Calculated properties

Compound	Symmetry	Theory	Result
As3La6P2Te	C2/m	r²SCAN+rVV10	n(La 5d) per atom summed over filled states 1.9; n(La 4f) per atom summed over filled states 0.2; occupied La 4f band centre relative to E_F -1.97 eV; n(As 4s) per atom summed over filled states 1.5; occupied As 4s band centre relative to E_F -10.22 eV; n(As 4p) per atom summed over filled states 3.8
Ce2P6Sr3U	C2/m	r²SCAN+rVV10	theoretical energy band gap 0.00 eV
Au3RuSc4	P4/mmm	r2SCAN	spectral reflectance R(λ) at 450 nm 35 %; spectral reflectance R(λ) at 550 nm 43 %; spectral reflectance R(λ) at 633 nm 44 %; spectral reflectance R(λ) at 650 nm 45 %
Ga2MnSe3Te	P1	r²SCAN+rVV10	shear modulus G 20.5 GPa; E-modulus 52.3 GPa; Poisson's coefficient ν 0.28; ρ 5.05 g/cm^3; inverse volume compressibility 38.6 GPa; universal anisotropy index A^U 1.2